Compound, Symmetry, Functional, Remark, Result
C26H32N8O6S2, "P-1, #2", r2SCAN+rVV10, -, electron mass (at 3° from [110]) 6.9 m_e
Mg2Zr3Rh3, "P63/mcm, #193", r²SCAN, -, permittivity at 633 nm (ε1) -0.64; permittivity at 633 nm (ε2) 23
LaYNi2Ga2, "P-3m1, #164", r²SCAN, -, volume 19.9 Å³ per atom
LaZn3As3, "P63/m, #176", r2SCAN+rVV10, -, distance to the next valence band 0.27 eV
Na2TeBr6, R-3, r2SCAN+rVV10, -, electron mass (in the ab plane) 3.1 m_e; electron mass (along c) 1.1 m_e
RhPd4Al5, "P4/mmm, #123", r²SCAN, "metallic, and in good metals electrons carry most of the heat", bulk over shear modulus 3.12; longitudinal sound speed 5.70 km/s; transverse sound speed 2.70 km/s; mean sound speed 3.04 km/s; Debye temperature 375 K; minimum lattice thermal conductivity 1.1 W/(m K)
MnNiPtAl, "F-43m, #216", r²SCAN, -, volume 13.4 Å³ per atom
ZrPd2Si2, Cmc21, r²SCAN, -, field gradient Vzz (Zr) 1.66 ×10²¹ V/m²; field gradient's asymmetry (Zr) 0.81; quadrupole coupling size (Zr) 7.05 MHz; highest NQR line (Zr) 1.92 MHz
Cs2Al2Si3S10, "Fdd2, #43", r2SCAN+rVV10, -, nearest neighbours (Si–S) 2.10 Å; nearest neighbours (Al–S) 2.25 Å; nearest neighbours (Cs–S) 3.50 Å
YCo2NiGa4, "R-3m, #166", r²SCAN, -, mean Bader basin volume (Y) 16.5 Å³; mean Bader basin volume (Co) 14.3 Å³; mean Bader basin volume (Ni) 12.0 Å³; mean Bader basin volume (Ga) 15.9 Å³
C24H18Cl2N2PdS2, P-1, r2SCAN + spin-orbit coupling, -, valence spin splitting 0.00 meV; valence spin splitting coefficient α 0.00 eV Å; conduction spin splitting 0.00 meV; conduction spin splitting coefficient α 0.00 eV Å
La4Co3O9, "Pnma, #62", r2SCAN+U, -, nearest neighbours (Co–O) 1.94 Å; nearest neighbours (La–O) 2.32 Å
ThHfN2Te, "P21/m, #11", r²SCAN, -, "electrons per atom (filled shells, Th 6d) 1.9; band centre from the valence band top (filled shells, Th 6d) -3.32 eV; electrons per atom (filled shells, Th 5f) 0.6; band centre from the valence band top (filled shells, Th 5f) -2.19 eV; electrons per atom (filled shells, Hf 5d) 2.1; band centre from the valence band top (filled shells, Hf 5d) -3.45 eV"
C20H28Cd3N2O20, "P-1, #2", r2SCAN+rVV10, -, "electrons per atom (filled shells, C 2p) 2.5; band centre from the valence band top (filled shells, C 2p) -5.17 eV; electrons per atom (filled shells, O 2p) 4.9; band centre from the valence band top (filled shells, O 2p) -3.84 eV"
LaCu3, Pmmn, r²SCAN, -, volume 18.4 Å³ per atom
Sr2PtAu3, Pmm2, r²SCAN, -, states at the Fermi level per eV per atom of its element (Sr 4d) 0.30; states at the Fermi level per eV per atom of its element (Pt 5d) 0.31; states at the Fermi level per eV per atom of its element (Au 5d) 0.080